First-principles data

compound; space group; theory; result
BaMgCdCl6; P-31c; r2SCAN+rVV10 shifted to the HSE06 gap; "RI (long-wavelength limit) 1.71; optical dielectric constant 2.93; real part of the complex refractive index at 589 nm 1.74; birefringence Δn at long wavelengths 0.008; birefringence Δn at 589 nm 0.008; Abbe number 44"
monoclinic Cd₂K₂O₃; P2₁/c; r2SCAN + spin-orbit coupling; "spin splitting ΔE_VB 0.00 meV; spin-splitting coefficient α_VB 0.00 eV Å; CB spin splitting 0.00 meV; conduction band spin splitting parameter α_c 0.00 eV Å"
tetragonal Pt₆VSc; P4/mmm; r2SCAN; maximum ρλ over the transport axes 28.2 ×10⁻¹⁶ Ω m²
tetragonal Al₃CuCo₂; P4/mmm; r2SCAN; "real permittivity ε′ at 633 nm -3.0; imaginary dielectric function ε_2(633 nm) 12"